Simulation summary

GaZnNiRh (F-43m) was studied in r2SCAN, where its calculated band-gap energy equals 0.0 eV.

BaMgAu (P-62m) was studied in HSE06, where its calculated band-gap energy equals 0.0 eV.

Pd3HfSi5 (Imm2) was studied in mBEEF, where its V/N equals 17 Å^3/atom.

LaAgIn5 (P4/mmm) (-0.75% biaxial strain in the (001) plane) was studied in r2SCAN, where its out-of-plane strain normal to (001) equals 0.857 %.